Calculated properties

Compound & System & Theory & Remark & Result \\
\hline
the reaction SiI(CH3)3* → Si(CH3)3* + I* on Cu(111) & - & harmonic transition-state theory on r2SCAN+rVV10//rev-vdW-DF2 & the same calculation in rev-vdW-DF2 missed its lab check on barriers & log10 k_fwd (s⁻¹) at 200 °C 5.5; log10 k_fwd (s⁻¹) at 300 °C 6.7; log10 k_fwd (s⁻¹) at 400 °C 7.5; log10 of the reverse rate constant in s⁻¹ at 300 °C, per site at unit coverages -1.6; log10 of the reaction probability per incident gas molecule at 300 °C -2.4 \\
CHC(C)O* + O* → CC(C)O* + OH* on Mo(321) & - & harmonic transition-state theory on r2SCAN+rVV10//rev-vdW-DF2 & the same calculation in rev-vdW-DF2 missed its lab check on barriers & log10 of the forward rate constant in s⁻¹ at 200 °C, per site at unit coverages -6.4; log10 of the forward rate constant in s⁻¹ at 300 °C, per site at unit coverages -3.0; log10 of the forward rate constant in s⁻¹ at 400 °C, per site at unit coverages -0.5; log10 of the reverse rate constant in s⁻¹ at 300 °C, per site at unit coverages 3.3 \\
CH3CCHC* → CH2CCHC* + H* on Rh(111) & - & harmonic transition-state theory on r2SCAN+rVV10//rev-vdW-DF2 & the same calculation in rev-vdW-DF2 missed its lab check on barriers; the slab's lower magnetic state isn't used & log10 k_fwd (s⁻¹) at 200 °C 9.3; log10 k_fwd (s⁻¹) at 300 °C 9.9; log10 k_fwd (s⁻¹) at 400 °C 10.3; log10 of the reverse rate constant in s⁻¹ at 300 °C, per site at unit coverages 7.1 \\
loss of CH3* from Al(CH3)* to leave Al* on the Ru(10-11) facet & - & harmonic transition-state theory on RPBE//rev-vdW-DF2 & - & log10 k_fwd (s⁻¹) at 200 °C 2.0; log10 k_fwd (s⁻¹) at 300 °C 3.7; log10 k_fwd (s⁻¹) at 400 °C 4.8; log10 of the reverse rate constant in s⁻¹ at 300 °C, per site at unit coverages 7.4 \\
formation of OH* and C* from COH* on the Si/Ti termination of C54-TiSi2(131) (cell axes ordered a < b < c) & - & harmonic transition-state theory on r2SCAN+rVV10//rev-vdW-DF2 & the same calculation in rev-vdW-DF2 missed its lab check on barriers; the surface itself rearranges & log10 k_fwd (s⁻¹) at 200 °C 10.6; log10 k_fwd (s⁻¹) at 300 °C 11.1; log10 k_fwd (s⁻¹) at 400 °C 11.4; log10 of the reverse rate constant in s⁻¹ at 300 °C, per site at unit coverages -3.0 \\
CCHCHCHCCHO* → CCHCHCHC* + HCO* on Ir(211) & - & harmonic transition-state theory on RPBE//rev-vdW-DF2 & - & log10 k_fwd (s⁻¹) at 200 °C 11.8; log10 k_fwd (s⁻¹) at 300 °C 12.1; log10 k_fwd (s⁻¹) at 400 °C 12.4; log10 of the reverse rate constant in s⁻¹ at 300 °C, per site at unit coverages 5.3 \\
surface dissociation step TiNBr3* + * → TiNBr2* + Br* on N/Ti-terminated TiN(100) & - & harmonic transition-state theory on r2SCAN+rVV10//rev-vdW-DF2 & the same calculation in rev-vdW-DF2 missed its lab check on barriers & log10 k_fwd (s⁻¹) at 200 °C 7.1; log10 k_fwd (s⁻¹) at 300 °C 8.1; log10 k_fwd (s⁻¹) at 400 °C 8.7; log10 of the reverse rate constant in s⁻¹ at 300 °C, per site at unit coverages 9.0 \\
the reaction Mo(NH)F5* → Mo(NH)F4* + F* on Mo/N-terminated β-Mo2N(001) & - & harmonic transition-state theory on optB88-vdW//rev-vdW-DF2 & the same calculation in rev-vdW-DF2 missed its lab check on barriers & log10 k_fwd (s⁻¹) at 200 °C 8.3; log10 k_fwd (s⁻¹) at 300 °C 8.9; log10 k_fwd (s⁻¹) at 400 °C 9.3; log10 of the reverse rate constant in s⁻¹ at 300 °C, per site at unit coverages -9.1 \\
reaction Ni(dmap)* → Ni(CH3N(CH3)CH2C(CH3)O)* + H* on Ni-terminated δ-Ni2Si(100) (axes b < a < c) & dmap: 1-dimethylamino-2-propoxide & harmonic transition-state theory on RPBE//rev-vdW-DF2 & - & log10 k_fwd (s⁻¹) at 200 °C 6.3; log10 k_fwd (s⁻¹) at 300 °C 7.6; log10 k_fwd (s⁻¹) at 400 °C 8.6; log10 of the reverse rate constant in s⁻¹ at 300 °C, per site at unit coverages 9.7 \\